crystal; case; theory; remark; result
bare Pt(111); etch step SF6(g) → 3 F (each on 1 Pt) + SF3 (near the surface, with no covalent bond to it), where the SF3 is held as a cation (SF6 breaking its S-F bond), 1.07 nm² cell; RPBE//r2SCAN+rVV10; "not checked against measurements; a structure isn't fully relaxed; its electronic state is in doubt"; "activation barrier relative to the adsorbed state 1.17 eV; transition state energy with respect to the separated reactants 1.37 eV; barrier height for the reverse reaction 0.94 eV; largest cumulative energy rise between any state and a later one on the reaction pathway 1.37 eV"
bare RuAl(110); P atom (bonded to 3 Cl, and to Ru of the surface) of intact adsorbed PCl3, coverage 1.00 per nm²; RPBE ΔSCF on r2SCAN+rVV10 geometries; "not checked against measurements; at best metastable, as a reacted form is lower"; shift in P 2p3/2 core ionisation energy (binding energy plus adsorbate-free surface work function) relative to phosphorus attached to 3 Cl in PCl3 gas -3.59 eV